compound; symmetry; system; theory; remark; result
Cs2HgSiSe4; I-4; -; PET-OMAD-S (machine-learned potential); -; enthalpy of formation -0.78 eV per atom
Ga4Al2BSb7; R3m; -; PET-OMAD-S (machine-learned potential); -; "Hill-averaged shear modulus G_H 28.42 GPa; polycrystalline Young's modulus (Hill) 72.36 GPa; elastic stiffness c11 93.36 GPa; elastic stiffness c12 33.12 GPa; elastic stiffness c13 29.11 GPa; elastic stiffness c33 110.0 GPa"
CaMgAl2; Fm-3m; -; SevenNet-l3i5 (machine-learned potential); -; volume 21.5 Å³ per atom
zircon-type LuVO4; I41/amd; +2.4% (001) biaxial strain; r²SCAN; -; "strain-induced change in total energy 11.64 meV/atom; avg. in-plane stress (+ = tension) 5.750 GPa"
Cd2SnPbSb4; I-4; -; LDA; -; volume 34.2 Å³ per atom
MgPt2Ni; Cmmm; +4.5% shear strain between [010] and [100]; HSE06; -; "N(E) within ~0.2 eV of E_F 0.252 states/eV per atom; spin polarisation near the Fermi level -24.02 %; largest atomic spin magnetic moment 1.476 μB"
LaZnSi; P-6m2; +3% (0001) biaxial strain; LDA; -; calculated electronic band gap 0.00 eV
CsYIn2I4Br2; P1; -; GGA-PBEsol; -; "m_h* (harmonic average over directions) 0.710 m0; Hill-averaged shear modulus G_H 1.73 GPa; polycrystalline Young's modulus (Hill) 4.93 GPa; largest normal-mode wavenumber at the simulation cell's Brillouin-zone center 175.3 cm^-1; mixing enthalpy with respect to R3 CsYIn2Br6 and R3 CsYIn2I6 -1.680 meV/atom; Hill-averaged Poisson ratio 0.424"
Mg2Zn2CdO5; Cm; -; GGA-PBEsol; doubtful; low-frequency dielectric constant 8.7
MnPbO3; R-3; -; r²SCAN; -; largest atomic spin magnetic moment 2.593 μB
Ir4Bi4SeS3; R3; -; GGA-PBEsol; -; "m_h* (harmonic average over directions) 0.376 m0; Hill-averaged shear modulus G_H 77.03 GPa; polycrystalline Young's modulus (Hill) 195.9 GPa; largest normal-mode wavenumber at the simulation cell's Brillouin-zone center 319.9 cm^-1; mixing enthalpy with respect to P213 IrBiSe and P213 IrBiS 7.865 meV/atom; Hill-averaged Poisson ratio 0.272"
SrPd5; P6/mmm; -; GGA-PBEsol; -; N(E) within ~0.2 eV of E_F 0.897 states/eV per atom
LuGaSe2; R-3m; -; GGA-PBEsol; -; "elastic stiffness c44 38.25 GPa; Hill-averaged Poisson ratio 0.221; polycrystalline longitudinal sound velocity 3.518 km s⁻¹; shear sound speed (polycrystalline) 2.106 km s⁻¹; Debye temperature from elastic constants 239.4 K"
Zr3BN; R32; lattice parameters set to Zr3CN values; MS-B86bl; -; calculated electronic band gap 0.00 eV
ScAlCO; P63mc; -; PBEsol on HSE06 bands + SOC; -; "electron mobility averaged over all directions at 300 K 104.0 cm2/V·s; basal-plane electron mobility at 300 K 137.1 cm2/V·s; c-axis electron mobility at 300 K 37.79 cm2/V·s; isotropically averaged hole mobility (T = 300 K) 59.89 cm2/V·s; mobility of holes parallel to the basal plane at T = 300 K 80.16 cm2/V·s; out-of-plane (c-axis) hole mobility at 300 K 19.35 cm2/V·s"
Ge3Si2; R-3m; -; PET-OMat-S (machine-learned potential); -; volume 22.3 Å³ per atom